Calculated properties

crystal, case, functional, remark, shortest bond from adsorbate C to surface La [Å], shortest bond from adsorbate F to surface La [Å], shortest bond from adsorbate C to surface O [Å], d_min(H···F) for O-H···F hydrogen bonds donated by the surface [Å], largest change in C-C bond length on adsorption [Å], largest-magnitude change in C-F bond length on adsorption (signed) [Å]
"hexafluorobutadiene adsorbed on hydroxylated hexagonal La2O3(0001), with 10.0 OH per nm²", molecularly adsorbed at 0.83 per nm², r2SCAN+rVV10, "one of several forms of this termination; the surface is metastable, as it has a lower form; a bond of the surface opens", 2.96, 2.68, 1.30, 1.90, 0.175, 0.131